Simulation summary

formula & system & method & remark & bond length O-Si [Å] & bond length O-C (to the adsorbate) [Å] \\
\hline
amorphous SiO$_{2}$ with a surface fluorine density of 4.1 nm⁻² & surface O atom (bonded to Si, and to C of the adsorbate; 0.9 Å below the adsorbate-free surface's top heavy atom) beside reacted acetone (inserted into a surface Si-O bond), adsorbed at an areal density of 0.69/nm² & r2SCAN+rVV10 & one small patch, and a learned potential made the glass; the surface is metastable, as it has a lower form; other products may be lower & 1.60 & 1.41 \\